Simulation summary

amorphous LaAlO3, one Ar atom, at one cell's bottleneck, in a ring of 5 Al and 5 O atoms, centred 1.63 Å from the nearest atom of the undisturbed glass, closest contact Ar to O 2.51 Å / r2SCAN+rVV10 (remark: not checked against measurements; a learned potential made the glass; bonds of the glass change; one of the path's saddles is unconfirmed, so the barrier may be too low) / bottleneck energy of the easiest permeation path through the glass, relative to the permeant in vacuum: 3.28 eV / ETS − E_min for diffusion (TS: highest point of the easiest path through the glass, min: lowest-energy site): 2.77 eV / ZPE correction to the activation energy of permeation: 0.04 eV
GeSe2 in non-crystalline form, one H2O molecule, in the limiting constriction of one cell, whose centre lies 2.05 Å from the nearest atom of the undistorted network, shortest contact 2.26 Å for H···Se / rev-vdW-DF2 on r2SCAN+rVV10 geometries (remark: not checked against measurements; a learned potential made the glass; a lower path may be missing) / bottleneck energy of the easiest permeation path through the glass, relative to the permeant in vacuum: 0.13 eV / ETS − E_min for diffusion (TS: highest point of the easiest path through the glass, min: lowest-energy site): 0.63 eV
amorphous GeS2, one N2 molecule, at one cell's bottleneck, centred 2.5 Å from the nearest atom of the undisturbed glass, closest contact N to S 2.93 Å / r2SCAN+rVV10 (remark: not checked against measurements; a learned potential made the glass) / bottleneck energy of the easiest permeation path through the glass, relative to the permeant in vacuum: 0.47 eV / ETS − E_min for diffusion (TS: highest point of the easiest path through the glass, min: lowest-energy site): 0.75 eV / ZPE correction to the activation energy of permeation: 0.03 eV
WO3 in non-crystalline form, one H2 molecule, in the limiting constriction of one cell, whose centre lies 3.45 Å from the nearest atom of the undistorted network, shortest contact 3.09 Å for H···O / r2SCAN+rVV10 (remark: not checked against measurements; a learned potential made the glass; its cells are open ones, with large voids; the top is approximate, as no saddle converged) / bottleneck energy of the easiest permeation path through the glass, relative to the permeant in vacuum: -0.03 eV / ETS − E_min for diffusion (TS: highest point of the easiest path through the glass, min: lowest-energy site): 0.12 eV / ZPE correction to the activation energy of permeation: 0.03 eV